When the reaction Ru(acac)2(CO)2 → Ru(acac)(CO)2* + acac* (opening one of the surface's Si-Si bonds; Ru(acac)2(CO)2 = bis(acetylacetonato)dicarbonylruthenium) on Si(100)-(2×1), with one H on each dimer atom (2.36 nm² cell) is calculated with r²SCAN+rVV10 (remark: other bonds change too), the interatomic distance across the newly formed Ru–Si bond in the relaxed product is 2.32 Å and the interatomic distance across the newly formed O–Si bond in the relaxed product is 1.68 Å.